First-principles data

Al (Fm-3m); RPBE+D3; D(E) averaged from about 0.2 eV below to about 0.2 eV above EF 0.387 states/eV per atom; average electron speed at the Fermi level 14.81 10⁵ m/s
RuCoSi2, slab model of the (001) surface, about 9 Å thick, with Ni for the outermost Ru; DFT (PBE); D(E) averaged from about 0.2 eV below to about 0.2 eV above EF 0.693 states/eV per atom
Ta2ReRu (Fm-3m), (110) surface, 4.5 Å film; DFT (PBE); D(E) averaged from about 0.2 eV below to about 0.2 eV above EF 0.732 states/eV per atom
CuZn (10-10) surface (R-3m), 6.0 Å film; DFT (PBEsol) (remark: doubtful); D(E) averaged from about 0.2 eV below to about 0.2 eV above EF 0.348 states/eV per atom
VSnSe4 (P2/m), atomically thin sheet, 1 layer; vdW-DF-cx; D(E) averaged from about 0.2 eV below to about 0.2 eV above EF 0.515 states/eV per atom; spin polarization near EF 63.86 %; maximum site-projected spin moment 1.107 Bohr magnetons
ZrTiC2 (Pmmn); r2SCAN meta-GGA; D(E) averaged from about 0.2 eV below to about 0.2 eV above EF 0.128 states/eV per atom
PtAuIn4 (11-20) surface (R-3m), 7.0 Å film; DFT (PBEsol) (remark: doubtful); D(E) averaged from about 0.2 eV below to about 0.2 eV above EF 0.433 states/eV per atom
CuZnO2 (Pmma); PBEsol+D3(BJ); D(E) averaged from about 0.2 eV below to about 0.2 eV above EF 0.349 states/eV per atom
PtCrSb2, slab model of the (10-10) surface, about 7 Å thick; AM05; D(E) averaged from about 0.2 eV below to about 0.2 eV above EF 0.498 states/eV per atom; spin polarization near EF 34.00 %; maximum site-projected spin moment 3.072 Bohr magnetons
ordered Ta0.5Nb0.5C (11-20) surface (P-6m2), 7.4 Å film; DFT-LDA; D(E) averaged from about 0.2 eV below to about 0.2 eV above EF 0.539 states/eV per atom
ZrSe3 (P2_1/m); DFT-LDA; D(E) averaged from about 0.2 eV below to about 0.2 eV above EF 0.120 states/eV per atom
NiCu (110) surface (Pm-3m), 10.0 Å film; DFT (PBE); D(E) averaged from about 0.2 eV below to about 0.2 eV above EF 1.388 states/eV per atom; spin polarization near EF -64.25 %; maximum site-projected spin moment 0.393 Bohr magnetons